Calculated properties

Crystal, Space group, Theory, Maximum polar-mode LO frequency ω_LO [cm-1]
EuCl3 (europium trichloride), P2_1/m, PBEsol+U, 262